- indium zinc oxide (amorphous, 5 In per 1 Zn), In atom (bonded to 5 O; to 6 O without the defect; 2.54 Å from the defect) at an O vacancy (charge 0; the missing O was bonded to 2 In and 1 Zn; nearest metals Zn at 1.7 Å, In at 2.1 Å, In at 2.5 Å, Zn at 2.7 Å and In at 3.0 Å): DFT-r2SCAN (remark: such values missed their lab check, which had only other elements; a learned potential made the glass; it may ionize in a larger cell) quadrupole coupling C_Q of ¹¹⁵In -245 MHz, field-gradient asymmetry η 0.40
- amorphous In2O3, In atom (bonded to 5 O; 2.77 Å from the defect) at an O vacancy holding two H (charge +2; as one H on metal and a hydroxyl; the missing O was bonded to 4 In; nearest metals In at 2.1 Å, In at 2.1 Å, In at 2.4 Å, In at 2.6 Å and In at 3.5 Å): LAK on r²SCAN geometries (remark: such values missed their lab check, which had only other elements; a learned potential made the glass) quadrupole coupling C_Q of ¹¹⁵In -171 MHz
- amorphous indium gallium zinc oxide with an atomic ratio of In:Ga:Zn = 3:2:1, In atom (bonded to 5 O at 2.05 to 2.27 Å), defect-free, quenched sample 4: r²SCAN with semicore states (remark: such values missed their lab check, which had only other elements; a learned potential made the glass) quadrupole coupling C_Q of ¹¹⁵In 168 MHz
- amorphous indium gallium zinc oxide with an atomic ratio of In:Ga:Zn = 3:1:1, In atom (bonded to 5 O; to 6 O without the defect; 2.37 Å from the defect) at an O vacancy (charge +2; the missing O was bonded to 3 In and 1 Zn; nearest metals In at 2.2 Å, In at 2.4 Å, Zn at 2.7 Å, In at 2.7 Å and Zn at 2.9 Å): LAK on r²SCAN geometries (remark: such values missed their lab check, which had only other elements; a learned potential made the glass) quadrupole coupling C_Q of ¹¹⁵In -120 MHz
- indium zinc oxide (amorphous, 2 In per 1 Zn), In atom (bonded to 6 O at 2.04 to 2.48 Å), defect-free, quenched sample 8: LAK on r²SCAN geometries (remark: such values missed their lab check, which had only other elements; a learned potential made the glass) quadrupole coupling C_Q of ¹¹⁵In 143 MHz
- amorphous indium gallium zinc oxide with an atomic ratio of In:Ga:Zn = 2:1:2, In atom (bonded to 5 O at 2.04 to 2.20 Å), defect-free, quenched sample 6: r²SCAN with semicore states (remark: such values missed their lab check, which had only other elements; a learned potential made the glass) quadrupole coupling C_Q of ¹¹⁵In 272 MHz
- amorphous InGaZnO4, In atom (bonded to 5 O; 3.27 Å from the defect) at interstitial H (charge +1; as a hydroxyl; nearest metals In at 2.5 Å, Zn at 2.5 Å, Zn at 2.5 Å, Ga at 2.8 Å and Zn at 3.1 Å): LAK on r²SCAN geometries (remark: such values missed their lab check, which had only other elements; a learned potential made the glass) quadrupole coupling C_Q of ¹¹⁵In 186 MHz
- indium zinc oxide (amorphous, 1 In per 1 Zn), In atom (bonded to 5 O at 2.02 to 2.29 Å), defect-free, quenched sample 5: LAK on r²SCAN geometries (remark: such values missed their lab check, which had only other elements; a learned potential made the glass) quadrupole coupling C_Q of ¹¹⁵In -294 MHz
- amorphous indium gallium zinc oxide with an atomic ratio of In:Ga:Zn = 2:1:1, In atom (neighbours O at 2.13, 2.19, 2.20, 2.23 and 2.25 Å; H at 1.79 Å; nearest metal In at 2.93 Å; 1.79 Å from the defect) at an O vacancy holding two H (charge 0; as two H on metals; the missing O was bonded to 1 In, 2 Ga and 1 Zn; nearest metals Ga at 1.7 Å, Zn at 1.8 Å, In at 2.2 Å, Ga at 3.1 Å and In at 3.7 Å): HSE06 on r²SCAN geometries (remark: such values missed their lab check, which had only other elements; a learned potential made the glass) quadrupole coupling C_Q of ¹¹⁵In 220 MHz, field-gradient asymmetry η 0.54
- amorphous indium gallium zinc oxide with an atomic ratio of In:Ga:Zn = 10:1:1, In atom (bonded to 4 O; to 5 O without the defect; 2.52 Å from the defect) at an O vacancy holding one H (charge +1; as H on metal; the missing O was bonded to 3 In and 1 Ga; nearest metals Ga at 1.9 Å, In at 2.3 Å, In at 2.5 Å, In at 2.8 Å and In at 3.5 Å): HSE06 on r²SCAN geometries (remark: such values missed their lab check, which had only other elements; a learned potential made the glass) quadrupole coupling C_Q of ¹¹⁵In 260 MHz
- indium gallium oxide (amorphous, 1 In per 1 Ga), In atom (bonded to 5 O; 3.39 Å from the defect) at an O vacancy holding one H (charge +1; as H on metal; the missing O was bonded to 2 In and 2 Ga; nearest metals Ga at 1.6 Å, In at 2.2 Å, In at 2.3 Å, Ga at 2.6 Å and Ga at 3.6 Å): HSE06 on r²SCAN geometries (remark: such values missed their lab check, which had only other elements; a learned potential made the glass) quadrupole coupling C_Q of ¹¹⁵In 363 MHz
- indium zinc oxide (amorphous, 1 In per 3 Zn), In atom (bonded to 6 O at 2.10 to 2.30 Å), defect-free, quenched sample 5: r²SCAN with semicore states (remark: such values missed their lab check, which had only other elements; a learned potential made the glass) quadrupole coupling C_Q of ¹¹⁵In 148 MHz